Simulation summary

Task: estimate the RPBE//r2SCAN+rVV10 result for the reaction 1/2 H2(g) → H(surface) on Al(110) + 8.9 H/nm² (adsorbed on the bare surface) (0.90 nm² surface cell) (remark: r2SCAN+rVV10 missed its lab check; a rebuilt layer, which a real surface needn't reach).
Answer: mean reaction energy (from zero up to this coverage) 0.11 eV and mean reaction energy (from 6.7 per nm² up to this coverage) 0.15 eV